harmonic transition-state theory on optB88-vdW//rev-vdW-DF2 gives the reaction HiPr-amd* → iPr-amd* + H* on Si-terminated CoSi2(111) (HiPr-amd: N,N'-diisopropylacetamidine, iPr-amd: N,N'-diisopropylacetamidinate) (remark: the same calculation in rev-vdW-DF2 missed its lab check on barriers; the barrier may be too low, as DFT didn't follow the whole path) a log10 of the forward rate constant in s⁻¹ at 200 °C of 5.5, a log10 of the forward rate constant in s⁻¹ at 300 °C of 6.8, a log10 of the forward rate constant in s⁻¹ at 400 °C of 7.7, a log10(k_rev/s⁻¹) at 300 °C, per site at unit coverages of 5.7 and a log10 of the reaction probability per incident gas molecule at 300 °C of 0.0. r2SCAN+rVV10//rev-vdW-DF2 gives monoclinic MoO2 [P21/c] (remark: not checked against measurements) a harmonic formation enthalpy at 298 K relative to solid Mo and gaseous O2 at 1 bar of -2.149 eV/atom. PBE0-D3(BJ)//ωB97X-D3(BJ) gives the gas-phase dissociative electron attachment e⁻ + RuMeCl → RuCl⁻ + CH3 (remark: not checked against measurements; a ground state's spin is unsure) a thermochemical onset at 0 K of 0.90 eV. DFT (PBEsol) gives Cu_i in m-HfO2 (at the global minimum of its migration energy profile) (remark: a rival form or path lies close; the supercell may bias an open shell's anisotropy; not checked against measurements) a P_min (q = +2, E_F at VBM), lowest principal value of the elastic dipole tensor P_ij (P > 0 for expansion) of 1.6 eV, an intermediate principal value of the elastic dipole tensor (positive = expansive) for charge state +2, Fermi level at the VBM of 8.2 eV and a P_1 in the +2 charge state for E_F = E_v (elastic dipole principal values ordered P_1 ≥ P_2 ≥ P_3, positive for dilatation of the crystal) of 12.3 eV. RPBE + defect scattering theory predicts that B_Si in NbSi2 [P6_222] (remark: not checked against measurements) has a direction-averaged residual resistivity per atomic percent in the dilute limit of 4.94 μΩ cm per at.%. harmonic transition-state theory on rev-vdW-DF2 gives the elementary step CH3C(C)CHCCH3* + O* → CH3C(C)CHCCH2* + OH* on Ru(0001) (remark: this method missed its lab check on barriers) a base-10 logarithm of the per-site forward rate constant in s⁻¹ at 200 °C and unit coverages of -0.5, a base-10 logarithm of the per-site forward rate constant in s⁻¹ at 300 °C and unit coverages of 1.9, a base-10 logarithm of the per-site forward rate constant in s⁻¹ at 400 °C and unit coverages of 3.6 and a log10(k_rev/s⁻¹) at 300 °C, per site at unit coverages of 5.3. r2SCAN-D4//ωB97X-D3(BJ) predicts that gaseous SF5Br (name: bromopentafluorosulfur) (remark: not checked against measurements) has a VIE of 11.45 eV, an E(neutral) − E(anion) with both at the neutral equilibrium geometry of 1.36 eV, an adiabatic electron affinity E_ea of 3.14 eV and a vertical photodetachment energy of the anion of 4.21 eV. a collision-limit estimate on r2SCAN-D4//PBE0-D3(BJ) predicts that the gas-phase reaction Ti(hmds)(OMe)3 → Ti(OMe)3 + hmds (hmds: bis(trimethylsilyl)amido) (remark: not checked against measurements) has a log₁₀ of the upper-bound high-pressure-limit rate coefficient in s⁻¹ at 200 °C of -18.1, a log₁₀ of the upper-bound high-pressure-limit rate coefficient in s⁻¹ at 300 °C of -10.9 and a log₁₀ of the upper-bound high-pressure-limit rate coefficient in s⁻¹ at 400 °C of -5.9. ωB97M(2)//PBE0-D3(BJ) gives the gas-phase reaction CH2CCHC(CH2)OH → CH2CCHCCH + H2O (remark: not checked against measurements) a 298 K enthalpy of reaction of 127.8 kJ/mol. r2SCAN+rVV10 gives (Sc, F)-codoped ZrO2 in the antipolar Pbca structure (12.5% cation and 6.25% anion substitution, respectively) (fully relaxed, single Zr28Sc4O60F4 SQS) (remark: not checked against measurements) an energy difference from the polar Pca2_1 phase, E − E(Pca2_1) of -11.2 meV per formula unit. rev-vdW-DF2 predicts that COH* → CO* + H* on Mo(110) (remark: this method missed its lab check) has an activation energy from the adsorbed reactant of 0.88 eV. B2GP-PLYP-D3(BJ)//ωB97X-D3(BJ) gives the gas-phase dissociative ionization e⁻ + AsHEt → AsH + C2H5⁺ + 2 e⁻ (remark: not checked against measurements) a thermochemical onset at 0 K of 10.43 eV. optB88-vdW//r2SCAN+rVV10 gives the reaction OH* + BuPO3H2 → O2P(OH)Bu* + H2O (BuPO3H2 = butylphosphonic acid) on Cu2O(100) with 5.6 bridging OH/nm² (model of native copper oxide) (1.43 nm² supercell) (remark: r2SCAN+rVV10 missed its lab check on barriers) an activation barrier from the adsorbed state of 0.52 eV and an apparent barrier (transition state vs. separated reactants) of -1.07 eV. HSE06-D3(BJ)//r2SCAN+rVV10 predicts that CF3C2H4SH adsorbed on amorphous Si3N4 surface with 4.3 NH2 nm⁻² and 4.3 NH nm⁻² (1.16 nm² supercell) (remark: not checked against measurements; one patch of a glass that a learned potential made; the slab has a lower form) has a molecular adsorption energy (negative if bound) of -0.86 eV. PBEsol on HSE06 geometries gives a vacancy of O next to a vacancy of O in monoclinic ZrO2 [P21/c] (charge +1, spin 1/2, on the O site with 4 Zr at a mean 2.21 Å and the O site with 3 Zr at a mean 2.09 Å, about C1 symmetry, nucleus: Zr with 6 O at 2.03 to 2.26 Å, with the most spin) (remark: not checked against measurements) an e²qQ/h (⁹¹Zr) of -54.1 MHz. r2SCAN+rVV10 gives B2H6/bixbyite-Y2O3(111) (clean surface) (molecular adsorption, coverage 0.52 nm⁻²) (remark: at best metastable, as a reacted form is lower in r2SCAN+rVV10) an adsorbate net charge from Bader analysis of -0.06 e and an adsorption-induced vacuum level shift of -0.08 eV.